Simulation summary

r²SCAN predicts that AgZnF5 (space group P-1) has a Bader volume averaged over Ag sites of 13.9 Å³, a Bader volume averaged over Zn sites of 8.7 Å³ and a Bader volume averaged over F sites of 14.3 Å³. r²SCAN predicts that Pd₅ScS (space group P4/mmm) has a Bader volume averaged over Sc sites of 9.8 Å³, a Bader volume averaged over Pd sites of 17.1 Å³ and a Bader volume averaged over S sites of 14.4 Å³. r²SCAN predicts that CoFeB (space group Pnma) has a Bader volume averaged over Fe sites of 9.3 Å³, a Bader volume averaged over Co sites of 9.7 Å³ and a Bader volume averaged over B sites of 8.2 Å³. r²SCAN gives Ir₃Ca₃Ge₈ (space group C2/m) a Bader volume averaged over Ca sites of 12.8 Å³, a Bader volume averaged over Ir sites of 23.5 Å³ and a Bader volume averaged over Ge sites of 18.5 Å³. r²SCAN gives U3Fe2Ge7 (space group Cmmm) a Bader volume averaged over U sites of 21.2 Å³, a Bader volume averaged over Fe sites of 13.1 Å³ and a Bader volume averaged over Ge sites of 18.9 Å³. r²SCAN+rVV10 predicts that K2PbCdI6 (space group R3) has a Bader volume averaged over K sites of 23.4 Å³, a Bader volume averaged over Pb sites of 26.7 Å³, a Bader volume averaged over Cd sites of 18.9 Å³ and a Bader volume averaged over I sites of 53.2 Å³. r²SCAN gives YAgAu2 (space group Fm-3m) a Bader volume averaged over Y sites of 14.2 Å³, a Bader volume averaged over Ag sites of 18.6 Å³ and a Bader volume averaged over Au sites of 24.0 Å³. r²SCAN predicts that Sn₄Al₃Y₂ (space group Cmce) has a Bader volume averaged over Y sites of 17.8 Å³, a Bader volume averaged over Al sites of 14.2 Å³ and a Bader volume averaged over Sn sites of 33.2 Å³. r²SCAN+U predicts that Cs3Li2UBr9 (space group P-3m1) has a Bader volume averaged over Cs sites of 40.8 Å³, a Bader volume averaged over Li sites of 4.1 Å³, a Bader volume averaged over U sites of 19.9 Å³ and a Bader volume averaged over Br sites of 41.8 Å³. r²SCAN predicts that In₇AuLa₂ (space group P4mm) has a Bader volume averaged over La sites of 26.9 Å³, a Bader volume averaged over Au sites of 28.5 Å³ and a Bader volume averaged over In sites of 26.3 Å³. r²SCAN gives Sc₄As₃Se (space group Cmmm) a Bader volume averaged over Sc sites of 11.1 Å³, a Bader volume averaged over As sites of 30.0 Å³ and a Bader volume averaged over Se sites of 29.3 Å³. r²SCAN gives BiGa₃Au₄La₂ (space group P4̄m2) a Bader volume averaged over La sites of 23.1 Å³, a Bader volume averaged over Au sites of 25.6 Å³, a Bader volume averaged over Ga sites of 16.5 Å³ and a Bader volume averaged over Bi sites of 26.5 Å³.